Cs single atom + 2 V_Se2 (adjacent columns) in free-standing 1H-MoSe2 monolayer, at the energy maximum along the penetration reaction coordinate | r2SCAN+rVV10 | E_def(sheet): 1.31 eV